Simulation summary

DFT-r2SCAN run on Ti2V4Ge3C3 (space group C2/c, no. 15) finished: mean Bader atomic volume of titanium = 9.0 Å^3, mean Bader atomic volume of vanadium = 9.1 Å^3, mean Bader atomic volume of germanium = 19.2 Å^3, mean Bader atomic volume of carbon = 11.4 Å^3